amorphous InGaZnO4 of low density (4.75 g/cm³), O atom (neighbours Zn at 1.90 Å (which has 3 O), Zn at 1.96 Å (4 O), In at 2.06 Å (3 O); 4.19 Å from the defect) at an O vacancy holding one H (charge 0; as H on metal; the missing O was bonded to 2 In and 1 Zn; nearest metals Zn at 1.7 Å, In at 2.3 Å, In at 2.4 Å, Ga at 3.2 Å and Ga at 3.7 Å) / r2SCAN (remark: not checked against measurements; a learned potential made the glass; this form is never the stable one in HSE06) / contact hyperfine parameter for O-17 -80.0 MHz / smallest-magnitude ¹⁷O A-tensor principal component -62.0 MHz / principal value of A(¹⁷O) with the second-largest magnitude -63.0 MHz / ¹⁷O HFC tensor principal value of greatest magnitude -115 MHz
a-In–Ga–Zn–O with cation ratio In:Ga:Zn = 1:1:2, O atom (neighbours Ga at 1.91 Å (which has 4 O), Zn at 1.93 Å (3 O), Zn at 2.01 Å (4 O); 3.32 Å from the defect) at an O vacancy (charge +1; the missing O was bonded to 1 In, 1 Ga and 2 Zn; nearest metals Zn at 1.7 Å, Zn at 2.0 Å, In at 2.3 Å, Ga at 2.9 Å and Ga at 3.7 Å) / HSE06 on r2SCAN geometries (remark: not checked against measurements; a learned potential made the glass; this form is never the stable one in HSE06) / contact hyperfine parameter for O-17 -30.2 MHz / smallest-magnitude ¹⁷O A-tensor principal component -22.0 MHz / principal value of A(¹⁷O) with the second-largest magnitude -22.1 MHz / ¹⁷O HFC tensor principal value of greatest magnitude -46.4 MHz
a-In–Ga–Zn–O with cation ratio In:Ga:Zn = 1:3:2, O atom (neighbours Ga at 1.83 Å (which has 4 O), Zn at 1.98 Å (4 O), Zn at 2.15 Å (4 O); 2.41 Å from the defect) at interstitial H (charge 0; as H on metal; nearest metals Zn at 1.7 Å, Zn at 1.9 Å, Zn at 2.7 Å, In at 2.8 Å and Zn at 2.8 Å) / HSE06 on r2SCAN geometries (remark: a learned potential made the glass; this form is never the stable one in HSE06) / contact hyperfine parameter for O-17 -41.2 MHz / smallest-magnitude ¹⁷O A-tensor principal component -22.5 MHz / principal value of A(¹⁷O) with the second-largest magnitude -22.7 MHz / ¹⁷O HFC tensor principal value of greatest magnitude -78.6 MHz
amorphous In-Ga oxide (In:Ga = 1:1), O atom (neighbours Ga at 1.87 Å (which has 3 O), In at 2.26 Å (6 O), In at 2.27 Å (6 O), In at 2.39 Å (6 O); 2.6 Å from the defect) at an O vacancy (charge +1; the missing O was bonded to 1 In and 2 Ga; nearest metals Ga at 1.9 Å, Ga at 2.0 Å, In at 2.5 Å, In at 2.9 Å and Ga at 3.2 Å) / LAK on r2SCAN geometries (remark: not checked against measurements; a learned potential made the glass; it may ionize in a larger cell; this form is never the stable one in HSE06) / contact hyperfine parameter for O-17 -82.0 MHz / smallest-magnitude ¹⁷O A-tensor principal component -71.0 MHz / principal value of A(¹⁷O) with the second-largest magnitude -72.0 MHz / ¹⁷O HFC tensor principal value of greatest magnitude -103 MHz
a-In–Ga–Zn–O with cation ratio In:Ga:Zn = 1:2:1, O atom (neighbours Ga at 1.85 Å (which has 4 O), Zn at 1.94 Å (4 O), In at 2.21 Å (6 O); H at 2.11 Å; 2.11 Å from the defect) at interstitial H (charge 0; as H on metal; nearest metals Zn at 1.8 Å, Ga at 2.2 Å, In at 3.2 Å, In at 3.3 Å and Ga at 3.3 Å) / HSE06 on r2SCAN geometries (remark: a learned potential made the glass; the structure isn't a minimum in HSE06; this form is never the stable one in HSE06) / contact hyperfine parameter for O-17 -74.0 MHz / smallest-magnitude ¹⁷O A-tensor principal component -40.0 MHz / principal value of A(¹⁷O) with the second-largest magnitude -40.0 MHz / ¹⁷O HFC tensor principal value of greatest magnitude -142 MHz
amorphous Ga-Zn-O with Ga:Zn = 1:5, O atom (neighbours Ga at 1.82 Å (which has 3 O), Zn at 1.91 Å (4 O), Zn at 1.92 Å (4 O); 2.76 Å from the defect) at an O vacancy (charge +1; the missing O was bonded to 2 Ga and 1 Zn; nearest metals Ga at 1.8 Å, Ga at 2.0 Å, Zn at 2.6 Å, Zn at 3.0 Å and Zn at 3.4 Å) / r2SCAN (remark: not checked against measurements; a learned potential made the glass; this form is never the stable one in HSE06) / contact hyperfine parameter for O-17 -58.2 MHz / smallest-magnitude ¹⁷O A-tensor principal component -43.7 MHz / principal value of A(¹⁷O) with the second-largest magnitude -44.2 MHz / ¹⁷O HFC tensor principal value of greatest magnitude -86.9 MHz
amorphous In-Ga oxide (In:Ga = 1:5), O atom (neighbours Ga at 1.88 Å (which has 4 O), Ga at 1.95 Å (4 O), In at 2.29 Å (7 O), In at 2.58 Å (5 O); 3.02 Å from the defect) at an O vacancy holding one H (charge 0; as H on metal; the missing O was bonded to 1 In and 2 Ga; nearest metals Ga at 1.9 Å, In at 2.1 Å, Ga at 2.1 Å, Ga at 3.1 Å and Ga at 3.6 Å) / LAK on r2SCAN geometries (remark: not checked against measurements; a learned potential made the glass; this form is never the stable one in HSE06) / contact hyperfine parameter for O-17 -111 MHz / smallest-magnitude ¹⁷O A-tensor principal component -95.0 MHz / principal value of A(¹⁷O) with the second-largest magnitude -95.0 MHz / ¹⁷O HFC tensor principal value of greatest magnitude -143 MHz
amorphous Ga-Zn-O with Ga:Zn = 1:1, O atom (neighbours Ga at 1.83 Å (which has 3 O), Ga at 1.85 Å (4 O), Zn at 1.91 Å (4 O); 2.95 Å from the defect) at an O vacancy (charge +1; the missing O was bonded to 1 Ga and 2 Zn; nearest metals Ga at 1.8 Å, Zn at 2.1 Å, Zn at 2.2 Å, Ga at 2.9 Å and Ga at 3.3 Å) / r2SCAN (remark: not checked against measurements; a learned potential made the glass; this form is never the stable one in HSE06) / contact hyperfine parameter for O-17 -105 MHz / smallest-magnitude ¹⁷O A-tensor principal component -95.0 MHz / principal value of A(¹⁷O) with the second-largest magnitude -96.0 MHz / ¹⁷O HFC tensor principal value of greatest magnitude -124 MHz
amorphous Ga2O3 (a-Ga2O3), O atom (neighbours Ga at 1.86 Å (which has 3 O), Ga at 1.89 Å (4 O), Ga at 2.05 Å (5 O); 1.7 Å from the defect) at an O vacancy (charge +1; the missing O was bonded to 3 Ga; nearest metals Ga at 1.7 Å, Ga at 1.7 Å, Ga at 1.8 Å, Ga at 3.7 Å and Ga at 3.7 Å) / LAK on r2SCAN geometries (remark: not checked against measurements; a learned potential made the glass; this form is never the stable one in HSE06) / contact hyperfine parameter for O-17 -76.0 MHz / smallest-magnitude ¹⁷O A-tensor principal component -61.0 MHz / principal value of A(¹⁷O) with the second-largest magnitude -61.0 MHz / ¹⁷O HFC tensor principal value of greatest magnitude -105 MHz
a-In–Ga–Zn–O with cation ratio In:Ga:Zn = 2:1:3, O atom (neighbours Ga at 1.83 Å (which has 3 O), Zn at 2.00 Å (5 O), Ga at 2.10 Å (5 O), Zn at 2.15 Å (5 O); 3.43 Å from the defect) at an O vacancy (charge +1; the missing O was bonded to 1 In, 1 Ga and 1 Zn; nearest metals Ga at 2.0 Å, Zn at 2.2 Å, In at 2.3 Å, In at 2.9 Å and Zn at 3.2 Å) / HSE06 on r2SCAN geometries (remark: not checked against measurements; a learned potential made the glass; this form is never the stable one in HSE06) / contact hyperfine parameter for O-17 -18.2 MHz / smallest-magnitude ¹⁷O A-tensor principal component -7.9 MHz / principal value of A(¹⁷O) with the second-largest magnitude -8.3 MHz / ¹⁷O HFC tensor principal value of greatest magnitude -38.5 MHz
amorphous In-Zn-O with In:Zn = 1:1, O atom (neighbours Zn at 1.92 Å (which has 4 O), Zn at 1.97 Å (4 O), In at 2.09 Å (5 O), Zn at 2.19 Å (5 O); 2.55 Å from the defect) at interstitial H (charge 0; as H on metal; nearest metals Zn at 1.7 Å, Zn at 1.8 Å, In at 2.4 Å, Zn at 3.2 Å and In at 3.3 Å) / LAK on r2SCAN geometries (remark: a learned potential made the glass; the structure isn't a minimum in HSE06; this form is never the stable one in HSE06) / contact hyperfine parameter for O-17 -28.6 MHz / smallest-magnitude ¹⁷O A-tensor principal component -3.7 MHz / principal value of A(¹⁷O) with the second-largest magnitude -4.2 MHz / ¹⁷O HFC tensor principal value of greatest magnitude -77.9 MHz
amorphous Ga-Zn-O with Ga:Zn = 2:1, O atom (neighbours Ga at 1.80 Å (which has 4 O), Ga at 1.94 Å (5 O), Ga at 1.97 Å (3 O); 2.9 Å from the defect) at an O vacancy holding one H (charge 0; as H on metal; the missing O was bonded to 2 Ga and 2 Zn; nearest metals Ga at 1.9 Å, Zn at 2.1 Å, Ga at 2.1 Å, Zn at 3.2 Å and Ga at 3.2 Å) / HSE06 on r2SCAN geometries (remark: not checked against measurements; a learned potential made the glass; this form is never the stable one in HSE06) / contact hyperfine parameter for O-17 -32.7 MHz / smallest-magnitude ¹⁷O A-tensor principal component -22.9 MHz / principal value of A(¹⁷O) with the second-largest magnitude -23.1 MHz / ¹⁷O HFC tensor principal value of greatest magnitude -52.2 MHz
a-In–Ga–Zn–O with cation ratio In:Ga:Zn = 1:1:4, O atom (neighbours Ga at 1.86 Å (which has 3 O), Zn at 1.95 Å (4 O), Zn at 1.95 Å (4 O); 3.2 Å from the defect) at an O vacancy (charge +1; the missing O was bonded to 1 In, 1 Ga and 2 Zn; nearest metals Ga at 1.8 Å, Zn at 2.0 Å, In at 2.5 Å, Zn at 2.6 Å and Ga at 3.2 Å) / r2SCAN (remark: not checked against measurements; a learned potential made the glass; this form is never the stable one in HSE06) / contact hyperfine parameter for O-17 -43.7 MHz / smallest-magnitude ¹⁷O A-tensor principal component -31.3 MHz / principal value of A(¹⁷O) with the second-largest magnitude -31.7 MHz / ¹⁷O HFC tensor principal value of greatest magnitude -68.1 MHz
amorphous In-Ga-O with In:Ga = 2:1, O atom (neighbours Ga at 2.02 Å (which has 5 O), In at 2.05 Å (4 O), In at 2.10 Å (5 O); 2.67 Å from the defect) at an O vacancy (charge +1; the missing O was bonded to 4 In; nearest metals In at 1.9 Å, In at 2.1 Å, In at 2.3 Å, In at 2.5 Å and Ga at 3.4 Å) / LAK on r2SCAN geometries (remark: not checked against measurements; a learned potential made the glass; it may ionize in a larger cell; this form is never the stable one in HSE06) / contact hyperfine parameter for O-17 -61.7 MHz / smallest-magnitude ¹⁷O A-tensor principal component -48.8 MHz / principal value of A(¹⁷O) with the second-largest magnitude -48.9 MHz / ¹⁷O HFC tensor principal value of greatest magnitude -87.3 MHz
amorphous In-Ga-Zn oxide (In:Ga:Zn = 3:2:1), O atom (neighbours Ga at 1.84 Å (which has 3 O), Ga at 1.92 Å (4 O), In at 2.12 Å (6 O); 2.73 Å from the defect) at an O vacancy (charge +1; the missing O was bonded to 3 In and 1 Ga; nearest metals Ga at 1.8 Å, In at 2.3 Å, In at 2.6 Å, In at 2.7 Å and In at 3.7 Å) / LAK on r2SCAN geometries (remark: not checked against measurements; a learned potential made the glass; this form is never the stable one in HSE06) / contact hyperfine parameter for O-17 -74.8 MHz / smallest-magnitude ¹⁷O A-tensor principal component -65.2 MHz / principal value of A(¹⁷O) with the second-largest magnitude -65.5 MHz / ¹⁷O HFC tensor principal value of greatest magnitude -93.8 MHz
amorphous In-Ga-Zn oxide (In:Ga:Zn = 2:1:2), O atom (neighbours Ga at 1.86 Å (which has 4 O), Zn at 2.04 Å (4 O), In at 2.21 Å (5 O), In at 2.61 Å (4 O); 4.44 Å from the defect) at an O vacancy holding one H (charge 0; as H on metal; the missing O was bonded to 1 In, 1 Ga and 1 Zn; nearest metals Ga at 1.8 Å, Zn at 1.9 Å, In at 2.7 Å, Zn at 3.0 Å and Zn at 3.3 Å) / r2SCAN (remark: not checked against measurements; a learned potential made the glass; it may ionize in a larger cell; this form is never the stable one in HSE06) / contact hyperfine parameter for O-17 -111 MHz / smallest-magnitude ¹⁷O A-tensor principal component -104 MHz / principal value of A(¹⁷O) with the second-largest magnitude -105 MHz / ¹⁷O HFC tensor principal value of greatest magnitude -126 MHz
amorphous Ga-Zn-O with Ga:Zn = 1:2, O atom (neighbours Ga at 1.85 Å (which has 3 O), Ga at 1.88 Å (4 O), Zn at 2.01 Å (4 O); 2.07 Å from the defect) at an O vacancy (charge +1; the missing O was bonded to 1 Ga and 3 Zn; nearest metals Ga at 1.6 Å, Zn at 2.3 Å, Zn at 2.4 Å, Zn at 2.5 Å and Ga at 3.5 Å) / LAK on r2SCAN geometries (remark: not checked against measurements; a learned potential made the glass; this form is never the stable one in HSE06) / contact hyperfine parameter for O-17 -27.5 MHz / smallest-magnitude ¹⁷O A-tensor principal component -18.3 MHz / principal value of A(¹⁷O) with the second-largest magnitude -18.5 MHz / ¹⁷O HFC tensor principal value of greatest magnitude -45.7 MHz
a-In–Ga–Zn–O with cation ratio In:Ga:Zn = 2:3:1, O atom (neighbours Zn at 1.87 Å (which has 3 O), In at 2.15 Å (5 O), In at 2.20 Å (6 O); 2.97 Å from the defect) at an O vacancy holding one H (charge 0; as H on metal; the missing O was bonded to 2 Ga and 1 Zn; nearest metals Zn at 2.1 Å, In at 2.1 Å, In at 2.5 Å, Ga at 3.2 Å and Ga at 3.6 Å) / LAK on r2SCAN geometries (remark: not checked against measurements; a learned potential made the glass; this form is never the stable one in HSE06) / contact hyperfine parameter for O-17 -94.0 MHz / smallest-magnitude ¹⁷O A-tensor principal component -76.0 MHz / principal value of A(¹⁷O) with the second-largest magnitude -77.0 MHz / ¹⁷O HFC tensor principal value of greatest magnitude -128 MHz
a-In–Ga–Zn–O with cation ratio In:Ga:Zn = 1:3:6, O atom (neighbours Ga at 1.81 Å (which has 3 O), Ga at 2.07 Å (5 O), In at 2.16 Å (5 O), Zn at 2.34 Å (5 O); 3.1 Å from the defect) at an O vacancy (charge +1; the missing O was bonded to 2 Ga and 1 Zn; nearest metals Ga at 1.6 Å, Ga at 1.8 Å, Zn at 2.5 Å, Ga at 3.4 Å and Zn at 3.5 Å) / LAK on r2SCAN geometries (remark: not checked against measurements; a learned potential made the glass; this form is never the stable one in HSE06) / contact hyperfine parameter for O-17 -19.7 MHz / smallest-magnitude ¹⁷O A-tensor principal component -6.4 MHz / principal value of A(¹⁷O) with the second-largest magnitude -7.0 MHz / ¹⁷O HFC tensor principal value of greatest magnitude -45.5 MHz
amorphous In-Ga-Zn oxide (In:Ga:Zn = 10:1:1), O atom (neighbours In at 2.08 Å (which has 3 O), In at 2.16 Å (5 O), In at 2.18 Å (5 O), In at 2.60 Å (6 O); 2.26 Å from the defect) at an O vacancy (charge +1; the missing O was bonded to 3 In; nearest metals In at 1.7 Å, In at 2.1 Å, In at 2.7 Å, In at 3.0 Å and In at 3.5 Å) / LAK on r2SCAN geometries (remark: not checked against measurements; a learned potential made the glass; the structure isn't a minimum in HSE06; this form is never the stable one in HSE06) / contact hyperfine parameter for O-17 -39.0 MHz / smallest-magnitude ¹⁷O A-tensor principal component -23.9 MHz / principal value of A(¹⁷O) with the second-largest magnitude -24.6 MHz / ¹⁷O HFC tensor principal value of greatest magnitude -68.4 MHz
a-In–Ga–Zn–O with cation ratio In:Ga:Zn = 1:4:1, O atom (neighbours Ga at 1.78 Å (which has 3 O), Ga at 1.90 Å (5 O), In at 2.20 Å (5 O); 2.95 Å from the defect) at an O vacancy (charge +1; the missing O was bonded to 1 In and 2 Ga; nearest metals Ga at 1.5 Å, Ga at 1.8 Å, In at 2.2 Å, Ga at 3.4 Å and In at 3.4 Å) / HSE06 on r2SCAN geometries (remark: not checked against measurements; a learned potential made the glass; this form is never the stable one in HSE06) / contact hyperfine parameter for O-17 -33.2 MHz / smallest-magnitude ¹⁷O A-tensor principal component -18.4 MHz / principal value of A(¹⁷O) with the second-largest magnitude -18.9 MHz / ¹⁷O HFC tensor principal value of greatest magnitude -62.1 MHz
amorphous In-Zn-O with In:Zn = 1:5, O atom (neighbours Zn at 1.95 Å (which has 3 O), Zn at 2.00 Å (4 O), Zn at 2.02 Å (3 O), Zn at 2.06 Å (4 O); 2.53 Å from the defect) at an O vacancy (charge +1; the missing O was bonded to 1 In and 3 Zn; nearest metals Zn at 1.3 Å, Zn at 1.7 Å, Zn at 2.3 Å, In at 2.6 Å and Zn at 3.3 Å) / LAK on r2SCAN geometries (remark: not checked against measurements; a learned potential made the glass; it may ionize in a larger cell; this form is never the stable one in HSE06) / contact hyperfine parameter for O-17 -70.5 MHz / smallest-magnitude ¹⁷O A-tensor principal component -59.7 MHz / principal value of A(¹⁷O) with the second-largest magnitude -59.8 MHz / ¹⁷O HFC tensor principal value of greatest magnitude -92.0 MHz
a-In–Ga–Zn–O with cation ratio In:Ga:Zn = 3:1:1, O atom (neighbours Zn at 1.98 Å (which has 4 O), In at 2.11 Å (5 O), In at 2.18 Å (6 O), Zn at 2.29 Å (5 O); 2.94 Å from the defect) at an O vacancy (charge +1; the missing O was bonded to 3 In; nearest metals In at 2.0 Å, In at 2.1 Å, In at 2.3 Å, In at 3.3 Å and Ga at 3.6 Å) / LAK on r2SCAN geometries (remark: not checked against measurements; a learned potential made the glass; it may ionize in a larger cell; this form is never the stable one in HSE06) / contact hyperfine parameter for O-17 -67.1 MHz / smallest-magnitude ¹⁷O A-tensor principal component -59.2 MHz / principal value of A(¹⁷O) with the second-largest magnitude -59.4 MHz / ¹⁷O HFC tensor principal value of greatest magnitude -82.8 MHz